Simulation summary

Compound, Space group, Theory, Remark, θ_D from the mean sound velocity [K]
As2 Ba1 Cu1 Sr1, Cmc21, DFT-r2SCAN, doubtful: it relaxed to a cell whose proportions differ from the given one's by over 8%, 206.3